crystal & space group & system & functional & result \\
\hline
LiPdGaF6 & #163 & +2% biaxial strain in the (0001) plane, other dimensions held & PET-OMat-S (machine-learned potential) & strain energy per atom 4.803 meV/atom; average in-plane stress (tensile positive) 3.071 GPa \\
LiCo2O4 & #10 & +1.5% uniaxial strain along [010] & SevenNet-0 (machine-learned potential) & strain energy per atom 0.836 meV/atom; σ_uniaxial (tensile > 0) 1.868 GPa \\
Co2Ni3Si10 & #139 & -0.75% biaxial strain in the (001) plane & GFN1-xTB (tight binding) & strain energy per atom 0.583 meV/atom; average in-plane stress (tensile positive) -0.541 GPa \\
SiGe3C4 & P-43m & +1.5% biaxial strain in the (111) plane & DFT-LDA & strain energy per atom 8.073 meV/atom; average in-plane stress (tensile positive) 7.564 GPa \\
SiGe5N8 & Pm & +1% biaxial strain in the (001) plane & PET-OMAD-S (machine-learned potential) & strain energy per atom 2.638 meV/atom; average in-plane stress (tensile positive) 3.457 GPa \\
2H-tin disulfide & #164 & +1% biaxial strain in the (0001) plane, other dimensions held & DFT-LDA & strain energy per atom 2.108 meV/atom; average in-plane stress (tensile positive) 1.630 GPa \\
Ca5Ga2As6 & #55 & -2.4% biaxial strain in the (100) plane & r2SCAN meta-GGA & strain energy per atom 12.31 meV/atom; average in-plane stress (tensile positive) -3.487 GPa \\
TiSnSe4 & - & 2D sheet, +1.5% biaxial strain in its plane & PET-OMat-S (machine-learned potential) & strain energy per atom 3.716 meV/atom; average in-plane stress (tensile positive) 0.945 N/m \\
TaNb2N3 & #38 & +2% uniaxial strain along [100] & MACE-MPA-0 (machine-learned potential) & strain energy per atom 5.922 meV/atom; σ_uniaxial (tensile > 0) 8.924 GPa \\
In6WO12 & R-3 & +0.5% uniaxial strain along [1-100] & r2SCAN meta-GGA & strain energy per atom 0.119 meV/atom; σ_uniaxial (tensile > 0) 0.793 GPa \\
BiRuFe2O6 & #146 & +1.8% shear strain between [0001] and [1-100] & CHGNet 0.3.0 (machine-learned potential) & strain energy per atom 0.381 meV/atom; stress in shear 0.532 GPa \\
EuSnN2 & #156 & -1% biaxial strain in the (10-10) plane & MACE-MPA-0 (machine-learned potential) & strain energy per atom 0.360 meV/atom; average in-plane stress (tensile positive) -0.318 GPa \\
Ti8CN3 & C222 & +3% biaxial strain in the (001) plane & GFN1-xTB (tight binding) & strain energy per atom 18.98 meV/atom; average in-plane stress (tensile positive) 7.635 GPa \\
sodium lanthanum titanate (NaLaTi2O6) & #121 & -1.2% biaxial strain in the (100) plane & DFT (PBEsol) & strain energy per atom 3.924 meV/atom; average in-plane stress (tensile positive) -4.681 GPa \\
Hf2ZrSnO8 & #1 & +0.8% uniaxial strain along [001] & r2SCAN meta-GGA & strain energy per atom 0.485 meV/atom; σ_uniaxial (tensile > 0) 1.874 GPa \\
Zn3S2Te & #156 & +1% biaxial strain in the (0001) plane & Stillinger-Weber (force field) & strain energy per atom 2.931 meV/atom; average in-plane stress (tensile positive) 2.018 GPa \\
MgTlH3 & #221 & +3% biaxial strain in the (110) plane, other dimensions held & DFT (PBE) & strain energy per atom 6.301 meV/atom; average in-plane stress (tensile positive) 2.602 GPa \\
PtPdS4 & - & 2D sheet, -1.5% biaxial strain in its plane & rev-vdW-DF2 & strain energy per atom 5.498 meV/atom; average in-plane stress (tensile positive) -1.625 N/m \\
B2 silver fluoride & - & -1% biaxial strain in the (001) plane & DFT-LDA & strain energy per atom 0.994 meV/atom; average in-plane stress (tensile positive) -1.284 GPa \\
MgAl3B8 & #47 & +3.6% biaxial strain in the (001) plane, other dimensions held & PET-MAD-S 1.6 (machine-learned potential) & strain energy per atom 28.91 meV/atom; average in-plane stress (tensile positive) 14.14 GPa \\
VS2 & Pa-3 & -2% biaxial strain in the (001) plane & CHGNet 0.3.0 (machine-learned potential) & strain energy per atom 7.863 meV/atom; average in-plane stress (tensile positive) -4.325 GPa \\
Na3CuO2 & #72 & -2.4% biaxial strain in the (001) plane, other dimensions held & PET-OMat-S (machine-learned potential) & strain energy per atom 7.061 meV/atom; average in-plane stress (tensile positive) -3.552 GPa \\
Cd2SSe & #115 & -1.5% biaxial strain in the (110) plane & DFT (PBE) & strain energy per atom 2.012 meV/atom; average in-plane stress (tensile positive) -0.693 GPa \\
orthorhombic lanthanum dititanate & #36 & +3.6% shear strain between [010] and [100] & r2SCAN meta-GGA & strain energy per atom 3.897 meV/atom; stress in shear 2.729 GPa \\